crystal, symmetry, functional, "E_mix (ref. Ba₂GeP₂ and Ba₂SnP₂, both P21/c) [meV per atom]"
Ba₈SnGe₃P₈, P1, PBEsol, 4.193